## wurtzite AlN with Be on 16.7% of the cation sites and Hf on 16.7% of the cation sites, stress-free, one quasi-random Al32Be8Hf8N48 cell
r²SCAN+rVV10 results
remark: this method missed its lab check
electromechanical coupling coefficient k_t²: 14.3 %

## Sc-doped wurtzite AlN with Sc on 16.7% of cation sites, (0001) film, 0% epitaxial strain, one Al40Sc8N48 SQS supercell
DFT-r2SCAN results
remark: the same calculation in r2SCAN+rVV10 missed its lab check
electromechanical coupling coefficient k_t²: 11.8 %

## wurtzite GaN with Ca on 25% of the cation sites and Ti on 25% of the cation sites, stress-free, one quasi-random Ga24Ca12Ti12N48 cell
DFT-HSE06 results
remark: not checked against measurements
electromechanical coupling coefficient k_t²: 7.4 %

## wurtzite AlN with Mg on 16.7% of the cation sites and Hf on 16.7% of the cation sites, (0001) film at 0% biaxial strain, one quasi-random Al32Mg8Hf8N48 cell
DFT-PBEsol results
remark: the same calculation in r2SCAN+rVV10 missed its lab check
electromechanical coupling coefficient k_t²: 20.3 %

## Ga-doped wurtzite Al0.67Sc0.33N with Ga on 16.7% of cation sites, stress-free, Al24Sc16Ga8N48 SQS supercell, one configuration
DFT-PBEsol results
remark: the same calculation in r2SCAN+rVV10 missed its lab check
electromechanical coupling coefficient k_t²: 19.5 %

## Ca-substituted wurtzite GaN, 12.5% on cation sites, with 4.17% of N sites vacant to compensate, stress-free, Ga42Ca6N46 SQS supercell, one configuration
DFT-HSE06 results
remark: not checked against measurements
electromechanical coupling coefficient k_t²: 6.3 %

## wurtzite AlN co-doped with Zn (16.7% of cation sites) and Ti (16.7% of cation sites), (0001) film, -2% epitaxial strain, one Al32Zn8Ti8N48 SQS supercell
r²SCAN+rVV10 results
remark: this method missed its lab check
electromechanical coupling coefficient k_t²: 3.3 %

## wurtzite-type Al0.75Sc0.25N containing O at 6.25% of anion sites and charge-balancing cation vacancies at 2.08% of cation sites, (0001) film, 0% epitaxial strain, one Al35Sc12N45O3 SQS supercell
DFT-PBEsol results
remark: the same calculation in r2SCAN+rVV10 missed its lab check
electromechanical coupling coefficient k_t²: 15.7 %

## Y-doped wurtzite AlN with Y on 16.7% of cation sites, (0001) film, -3% epitaxial strain, one Al40Y8N48 SQS supercell
r²SCAN+rVV10 results
remark: this method missed its lab check
electromechanical coupling coefficient k_t²: 3.9 %

## wurtzite AlN co-doped with Sr (8.33% of cation sites) and Si (8.33% of cation sites), stress-free, Al40Sr4Si4N48 SQS supercell, one configuration
DFT-PBEsol results
remark: the same calculation in r2SCAN+rVV10 missed its lab check
electromechanical coupling coefficient k_t²: 5.4 %

## wurtzite Ga0.75Sc0.25N with Lu on 4.17% of the cation sites, stress-free, one quasi-random Ga34Sc12Lu2N48 cell
r²SCAN+rVV10 results
remark: not checked against measurements
electromechanical coupling coefficient k_t²: 8.9 %

## wurtzite Al0.75Sc0.25N with Zr on 6.25% of the cation sites and compensating vacancies on 2.08% of the cation sites, (0001) film at -3% biaxial strain, one quasi-random Al32Sc12Zr3N48 cell
DFT-PBEsol results
remark: the same calculation in r2SCAN+rVV10 missed its lab check
electromechanical coupling coefficient k_t²: 11.4 %